DFT results

bare Pd(111), surface Pd atom (bonded to 9 Pd, and to N of the adsorbate; 0.2 Å above the adsorbate-free surface's top heavy atom; one of 2 alike) beside the adsorbed product of the step Ti(NMe2)4 → Ti(NMe2)3* + NMe2*, coverage 0.95 per nm²; r2SCAN+rVV10 (remark: the product may have lower forms); shortest Pd–Pd bond length 2.70 Å; longest Pd-Pd bond distance 2.90 Å; interatomic distance of the Pd-N bond (substrate to adsorbate) 2.19 Å